Computed values

rhombohedral Y2AsS (R-3m, No. 166) by r2SCAN meta-GGA -> lowest plasma frequency of any direction 4.82 eV, highest plasma frequency of any direction 5.30 eV, plasma frequency along a 4.82 eV, plasma frequency along b 4.82 eV, plasma frequency along c 5.30 eV, root-mean-square Fermi velocity 8.54 10⁵ m/s
hexagonal Zr2AlN (P6_3/mmc, No. 194) by r2SCAN meta-GGA -> lowest plasma frequency of any direction 3.77 eV, highest plasma frequency of any direction 4.27 eV, plasma frequency along a 4.27 eV, plasma frequency along b 4.27 eV, plasma frequency along c 3.77 eV, root-mean-square Fermi velocity 5.33 10⁵ m/s
orthorhombic Zr4GaN2 (Cmcm, No. 63) by r2SCAN meta-GGA -> lowest plasma frequency of any direction 2.26 eV, highest plasma frequency of any direction 4.59 eV, plasma frequency along a 4.59 eV, plasma frequency along b 2.26 eV, plasma frequency along c 2.32 eV, root-mean-square Fermi velocity 4.38 10⁵ m/s
orthorhombic Ti2PtN (Cmcm, No. 63) by r2SCAN meta-GGA -> lowest plasma frequency of any direction 2.50 eV, highest plasma frequency of any direction 4.17 eV, plasma frequency along a 4.17 eV, plasma frequency along b 2.50 eV, plasma frequency along c 4.05 eV, root-mean-square Fermi velocity 3.83 10⁵ m/s
monoclinic Zr3Sn4Sb2 (C2, No. 5) by r2SCAN meta-GGA -> lowest plasma frequency of any direction 3.55 eV, highest plasma frequency of any direction 3.76 eV, plasma frequency along a 3.75 eV, plasma frequency along b 3.55 eV, plasma frequency along c 3.70 eV, root-mean-square Fermi velocity 6.05 10⁵ m/s
hexagonal Zr3Ti2Si3 (P6_3/mcm, No. 193) by r2SCAN meta-GGA -> lowest plasma frequency of any direction 2.02 eV, highest plasma frequency of any direction 2.38 eV, plasma frequency along a 2.38 eV, plasma frequency along b 2.38 eV, plasma frequency along c 2.02 eV, root-mean-square Fermi velocity 2.99 10⁵ m/s